DFT results

## a-Ga-Zn-O (cation ratio Ga:Zn = 1:1), O atom (neighbours Ga at 1.81 Å (which has 4 O), Zn at 1.87 Å (4 O), Zn at 2.07 Å (5 O); 2.63 Å from the defect) at an O vacancy (charge +2; the missing O was bonded to 2 Ga and 2 Zn; nearest metals Ga at 2.2 Å, Zn at 2.4 Å, Zn at 2.5 Å, Ga at 2.6 Å and Ga at 3.2 Å)
LAK with a full core hole on r²SCAN geometries results
remark: such values missed their lab check; a learned potential made the glass
ΔE_onset (O K-edge XAS, relative to the same atom without the defect): -0.67 eV
O K-edge XAS spectral centroid relative to that of the same atom in the absence of the defect: -0.28 eV

## amorphous oxide with a metal composition of In:Ga:Zn = 2:3:1, O atom (neighbours Ga at 1.81 Å (which has 4 O), In at 2.14 Å (5 O), In at 2.17 Å (4 O); 3.38 Å from the defect) at an O vacancy (charge 0; the missing O was bonded to 3 In; nearest metals In at 1.8 Å, In at 2.0 Å, In at 2.5 Å, Zn at 3.4 Å and Ga at 3.5 Å)
LAK with a full core hole on r²SCAN geometries results
remark: such values missed their lab check; a learned potential made the glass
ΔE_onset (O K-edge XAS, relative to the same atom without the defect): -0.32 eV
O K-edge XAS spectral centroid relative to that of the same atom in the absence of the defect: 0.52 eV

## amorphous InGaZnO4 (cooled at 270 K/ps), O atom (of a hydroxyl; neighbours Zn at 2.04 Å (which has 6 O), Zn at 2.06 Å (4 O), In at 2.24 Å (6 O); H at 0.975 Å; 0.98 Å from the defect) at interstitial H (charge +1; as a hydroxyl; nearest metals Zn at 2.4 Å, Zn at 2.5 Å, Ga at 2.6 Å, In at 2.8 Å and Zn at 2.8 Å)
r²SCAN with half a core hole results
remark: such values missed their lab check; a learned potential made the glass; includes a lasting rearrangement of the glass
ΔE_onset (O K-edge XAS, relative to the same atom without the defect): 2.30 eV
O K-edge XAS spectral centroid relative to that of the same atom in the absence of the defect: 1.38 eV